DFT results

Task: estimate the DFT (PBEsol) result for Cu2Li (P6/mmm).
Answer: single-crystal elastic constant C13 25.60 GPa, single-crystal elastic constant C33 218.0 GPa, single-crystal elastic constant C44 4.08 GPa, direction-averaged ω_p 7.758 eV, ħω_p,ab 7.363 eV and intraband plasma energy for polarisation parallel to the c axis 8.494 eV

Task: estimate the DFT (PBEsol) result for TiAl3-type InPd3.
Answer: single-crystal elastic constant C13 161.7 GPa, single-crystal elastic constant C33 203.4 GPa, single-crystal elastic constant C44 87.74 GPa, Voigt-Reuss-Hill Poisson ratio ν_VRH 0.362, longitudinal wave speed c_L in a polycrystal 4.595 km s⁻¹ and aggregate shear-wave velocity V_S 2.135 km s⁻¹

Task: estimate the DFT (PBEsol) result for delafossite AlCuO2 (R-3m) (remark: doubtful).
Answer: single-crystal elastic constant C13 94.36 GPa

Q: What does DFT (PBEsol) give for LiRbSe (P4/nmm)?
A: The single-crystal elastic constant C13 is 15.76 GPa, the single-crystal elastic constant C33 is 35.49 GPa, the single-crystal elastic constant C44 is 11.42 GPa, the Voigt-Reuss-Hill Poisson ratio ν_VRH is 0.249, the longitudinal wave speed c_L in a polycrystal is 3.419 km s⁻¹ and the aggregate shear-wave velocity V_S is 1.978 km s⁻¹.